DFT results

When an O atom (bonded to 2 O) of intact adsorbed O3 on Ir(111), with a quarter layer of O in fcc hollows (2×2) (coverage 0.98 per nm²) is calculated with r²SCAN ΔSCF on r²SCAN+rVV10 geometries (remark: not checked against measurements; at best metastable, as a reacted form is lower), the core-level O 1s binding-energy shift (relative to O bonded to 2 O in gaseous O3, after adding the adsorbate-free surface's work function) is -8.97 eV, the initial-state part of the O 1s shift (relative to O bonded to 2 O in gaseous O3, after adding the adsorbate-free surface's work function) is -3.65 eV and the final-state (screening) part of the O 1s shift (relative to O bonded to 2 O in gaseous O3, after adding the adsorbate-free surface's work function) is -5.32 eV. When NH occupying one Se site in an unsupported 1T-phase PtSe2 monolayer is calculated with rev-vdW-DF2, the favored charge state with the Fermi energy at the gap centre is 0.00 e. When the gas-phase oxidative addition Ir(EtCp) + NH3 → IrH(EtCp)(NH2) is calculated with PW6B95-D3(BJ)//ωB97X-D3(BJ) (remark: the same calculation in ωB97M-V missed its lab check on transition metals' reaction enthalpies; strong spin-orbit coupling is left out), the heat of reaction ΔH at 298 K is -293.9 kJ/mol. When the PF4 + F⁻ channel of DEA to gaseous PF5 is calculated with ωB97M-V//ωB97X-D3(BJ) (remark: not checked against measurements), the thermochemical threshold at 0 K is 2.23 eV. When the reaction TiCp(NH)Cl2* → Ti(HCl)CpNCl* on N/Ti-terminated TiN(100) is calculated with harmonic transition-state theory on optB88-vdW//rev-vdW-DF2 (remark: the same calculation in rev-vdW-DF2 missed its lab check on barriers; only an estimate, as no saddle converged), the log10 of the rate constant of the forward reaction in s⁻¹ at 200 °C is -13.2, the log10 of the rate constant of the forward reaction in s⁻¹ at 300 °C is -8.3, the log10 of the rate constant of the forward reaction in s⁻¹ at 400 °C is -4.8 and the lg(k_rev/s⁻¹) at 300 °C is 13.1. When an In atom (bonded to 3 Cl) of gaseous indium trichloride (InCl3) (one molecule in free space) is calculated with HSE06 ΔSCF on r²SCAN+rVV10 geometries (remark: its lab check passed, but lacked some of these elements), the BE(In 3d5/2) − BE(In 3d5/2, In bonded to 3 C in gaseous InMe3) is 2.84 eV. We ran r²SCAN-D4/SMD//B3LYP-D4 with no outer waters on the aqueous conversion of [Co(OH)4(H2O)2]⁻ (octahedral, singlet) to [Co(OH)4]⁻ (tetrahedral, quintet) (equation balanced using liquid H2O) (remark: not checked against measurements) and found that its ΔG°(25 °C) is -48.4 kJ/mol. When the V_Y defect in YAl3 in P6_3/mmc, No. 194 is calculated with r2SCAN meta-GGA (remark: this method missed its lab check on diffusion in compounds), the defect formation energy (effective), E_f^eff, for the on-stoichiometry crystal at 300 °C is 1.74 eV. We ran HSE06 on r²SCAN geometries on an H atom (neighbours Zn at 1.60 Å (which has 3 O), In at 1.96 Å (5 O); nearest O at 2.39 and 2.46 Å) at interstitial H (charge -1; as H on metal; nearest metals Zn at 1.6 Å, In at 2.0 Å, Zn at 2.3 Å, Zn at 2.8 Å and In at 3.3 Å) in amorphous ternary oxide containing indium and zinc in a mole ratio of 1 to 2 (remark: such values missed their lab check, which had only other elements; a learned potential made the glass; usually not the lowest form at this charge) and found that its ²H quadrupole coupling constant C_Q is 0.066 MHz and its quadrupolar asymmetry parameter η_Q is 0.38. We ran ωB97M-V/SMD//B3LYP-D4 on the aqueous cleavage of the Si-N bond of Si(OH)3-N(SiH3)2 (a cluster model of silicon nitride) by F⁻ (3 further explicit waters, etchant at 1 mol/L, associative path) (remark: this method missed its lab check; in ωB97M-V/SMD it lies below a neighboring minimum, so is no barrier from that side) and found that its TS3 free energy vs. free reactants (H transfer with Si-N bond rupture, 25 °C) is 73.4 kJ/mol. When the O_C defect in cubic diamond (C) (net charge: -1, unpaired electrons: 1) is calculated with DFT (PBEsol) (remark: rough, as its spin state depends on the k-points), the O self-force constant along the softest principal axis is 8.9 eV/Å², the intermediate principal value of the onsite force-constant tensor Φ_ii of the oxygen atom is 22.6 eV/Å² and the on-site IFC of O (stiffest axis) is 40.6 eV/Å². We ran HSE06 on r²SCAN geometries on an O atom (bonded to 3 Ga; 2.69 Å from the defect) at an O vacancy holding one H (charge +1; as H on metal; the missing O was bonded to 1 In and 3 Ga; nearest metals Ga at 1.6 Å, Ga at 2.3 Å, In at 2.4 Å, Ga at 2.5 Å and Ga at 3.1 Å) in amorphous indium gallium zinc oxide with an atomic ratio of In:Ga:Zn = 1:3:2 (remark: such values missed their lab check; a learned potential made the glass) and found that its oxygen-17 quadrupolar coupling C_Q is 6.41 MHz.